At the r²SCAN level, delafossite LuAgO2 (space group R-3m, rhombohedral) (temperature: 295) shows a phonon thermal conductivity κ_ph in the direction where it is highest, from the Boltzmann equation with r2SCAN at 295 K of 13.54 W/(m K), a κ_L (avg., isotopically pure, 295 K, r2SCAN-BTE) of 12.61 W/(m K), a four-phonon contribution to the total scattering rate of heat-carrying phonons at 295 K (BTE, r2SCAN) of 25.4 %, a phonon mean free path at 50% cumulative lattice thermal conductivity at 295 K (BTE, r2SCAN) of 53.0 nm, a κ_L along a at 295 K (BTE, r2SCAN) of 12.08 W/(m K) and a lattice contribution to the thermal conductivity along b at 295 K (Boltzmann transport, r2SCAN meta-GGA) of 12.08 W/(m K).